A (10-11)-oriented surface of Bi2Sn4P (R-3m, #166) (7.4 Å thin film) was studied in DFT (PBEsol), where its surface energy σ equals 0.39 J/m2.
Within HISS, a (101)-oriented surface of AlZr4As (P4/mcc, #124) (6.3 Å thin film) (remark: doubtful: it includes the strain energy of another functional's geometry) is found to have a surface energy σ of 1.95 J/m2.
A (11-20)-oriented surface of ScYO2 (R-3m, #166) (10.6 Å thin film) was studied in DFT (PBEsol), where its surface energy σ equals 1.12 J/m2.
A (11-20)-oriented surface of CdSr2O3 (P-3m1, #164) (10.6 Å thin film) was studied in hybrid DFT (HSE06), where its surface energy σ equals 1.08 J/m2.
The (110) surface of BaScTe3 (C2/m) (11.0 Å film) was studied in DFT (PBEsol), where its surface energy σ equals 0.26 J/m2.
Within DFT (r2SCAN), a (110)-oriented surface of SnTi2Ca2O8 (C2/m, #12) (15.8 Å thin film) is found to have a surface energy σ of 0.97 J/m2.
Within SevenNet-l3i5+D3(BJ) (machine-learned potential), a (110)-oriented surface of ZrGeO4 (I4_1/amd, #141) (9.5 Å thin film) is found to have a surface energy σ of 1.35 J/m2.
Within DFT (r2SCAN), a (11-20)-oriented surface of Ni2LaMgSi2 (P-3m1, #164) (8.2 Å thin film) is found to have a surface energy σ of 1.38 J/m2.
Within BEEF-vdW, a (110)-oriented surface of MoWTa2 (P4/mmm, #123) (6.8 Å thin film) (remark: doubtful: it includes the strain energy of another functional's geometry) is found to have a surface energy σ of 3.01 J/m2.
Within DFT (PBEsol), a (110)-oriented surface of PdPt5 (P4/mmm, #123) (7.8 Å thin film) is found to have a surface energy σ of 2.18 J/m2.
The (100) surface of SrRh2Ga2 (I4/mmm) (4.3 Å film) was studied in PET-OMat-S (machine-learned potential), where its surface energy σ equals 1.18 J/m2.
Within DFT (r2SCAN), a (010)-oriented surface of MoTi3C4 (C2/m, #12) (4.6 Å thin film) is found to have a surface energy σ of 3.64 J/m2.
The (010) surface of WMoIrAg (Pmm2) (20.2 Å film) was studied in MACE-MPA-0 (machine-learned potential), where its surface energy σ equals 1.86 J/m2.
The (010) surface of UFeSi (Pnma) (5.8 Å film) was studied in DFT-LDA (remark: doubtful: it includes the strain energy of another functional's geometry), where its surface energy σ equals 2.22 J/m2.
Within optB86b-vdW, a (11-20)-oriented surface of NaCsPH (P3m1, #156) (15.2 Å thin film) (remark: doubtful: it includes the strain energy of another functional's geometry) is found to have a surface energy σ of 0.41 J/m2.
Within DFT (PBEsol), a (010)-oriented surface of Li2BrI (Cm, #8) (6.5 Å thin film) is found to have a surface energy σ of 0.17 J/m2.